Computed values

compound, symmetry, system, expt., method, remark, formation energy [eV per atom]
ordered Au3Sn0.5Ge0.5, Pmm2, -, -, PBE, doubtful: it includes the strain energy of another functional's geometry, 0.0
PbAlGeH, P3m1, -, -, PBE, -, 0.2
Cd3SSe2, Immm, -, -, LDA, doubtful: it includes the strain energy of another functional's geometry, -0.5
barium lead tin oxide (BaPbSn2O6), P4/mmm, -, -, r2SCAN+rVV10, -, -2.1
lead cadmium tin selenide (Pb2Cd2SnSe5), R3m, -, -, PET-OMAD-S (machine-learned potential), -, -0.5
sodium zirconium tungsten chloride (Na2ZrWCl6), P-3m1, -, -, r²SCAN, doubtful: it includes the strain energy of another functional's geometry, -1.3
WMo3Se8, Pmm2, -, -, rev-vdW-DF2, -, -0.7
phi-AgIn2, -, -, -, SevenNet-0 (machine-learned potential), -, 0.0
scandium tantalum niobium oxide (Sc2TaNbO8), P2, -, -, LAK, doubtful: it includes the strain energy of another functional's geometry, -3.5
Co3Cu2, Immm, -, -, LDA, -, 0.1
barium strontium manganese oxide (BaSrMn2O6), P-6m2, -, -, PBE, not the ground state, -2.3
KLiTaNbO6, R3, -, -, PW91, doubtful: it includes the strain energy of another functional's geometry, -2.7
La2FeAlO6, R-3, -, -, PBEsol, -, -2.9
copper zinc aluminum sulfide (CuZn2AlS4), I-42m, -, -, PBEsol, -, -0.8
W4S3Se5, Cm, Cm order with 55% unlike pairs, -, PBE, doubtful: it includes the strain energy of another functional's geometry, -0.7
barium chromium fluoride (BaCr2F10), Fmm2, -, -, PBE+U, -, -3.1
titanium platinum silicide (TiPtSi2), Pmmm, -, -, PBE, doubtful: it includes the strain energy of another functional's geometry, -0.6
PtPdMg2, C2/m, -, -, PET-OMAD-S (machine-learned potential), -, -0.5
YAlO3, P3m1, -, "YAlO3 (perovskite, Pnma): formation enthalpy = -1813.4 kJ/mol (298 K)", PBEsol, -, -3.1
Sr2IrO2S2, Imm2, -, -, MACE-MPA-0 (machine-learned potential), -, -1.5
Cu3Zn2Al intermetallic, P4/mmm, -, -, PW91, doubtful: it includes the strain energy of another functional's geometry, -0.1
Ga2Al2N3Sb, Pm, -, -, rSCAN, doubtful: it includes the strain energy of another functional's geometry, -0.7
BiSbS3, Cc, -, -, PBEsol, -, -0.3
In3PAsSb, Imm2, -, -, r2SCAN+rVV10, doubtful: it includes the strain energy of another functional's geometry, -0.3
WMoSSe3, P3m1, -, -, optB88-vdW, doubtful: it includes the strain energy of another functional's geometry, -0.7
TiMoCo4 intermetallic, F-43m, -, -, optB88-vdW, doubtful: it includes the strain energy of another functional's geometry, -0.1
VFe3N, Pm-3m, -, -, PBEsol, doubtful, -0.1
bismuth iron aluminum oxide (Bi2FeAlO6), R3, -, -, SCAN, not the ground state; doubtful: it includes the strain energy of another functional's geometry, -1.8
Sr2TiCrO6, P4/mmm, -, -, PBE, -, -2.8
Li4Mn4PAs3, P4mm, -, -, r²SCAN, doubtful: it includes the strain energy of another functional's geometry, -0.7
AsGaAl2N4, P-42m, -, -, LDA, -, -0.7
monoclinic ZrO2, -, -, "formation enthalpy = -263.04 kcal/mol (α, monoclinic, single crystal, 298.15 K)", PBE, doubtful: it includes the strain energy of another functional's geometry, -3.5